## a 3-atom Sn cluster on bare NiAl(110), lowest heaped or upright form
r²SCAN+rVV10 results
minimum intra-cluster Sn-Sn bond length: 2.81 angstrom
closest contact with a surface Ni atom: 2.49 angstrom
Q_Bader of the cluster: -0.06 e
Hirshfeld-partitioned net spin moment on the supported cluster: 0.2 μB
E_adh, frozen free-cluster reference (positive = bound): 5.17 eV